Simulation summary

Formula  Case  Functional  Proportion of the band due to the named motion [%]
hydroxylated α-cristobalite SiO₂(101) (single silanols, 4.9 OH/nm²)  band of the bend of OH bonded to Si (mixed with the motion of the slab's own bonds; the higher in wavenumber of 2 such; one mode per cell) at the reacting site before the step O-H* + Si(nPr)Cl3 → O-Si(nPr)Cl2* + HCl, 1.6 nm² cell  r2SCAN+rVV10  71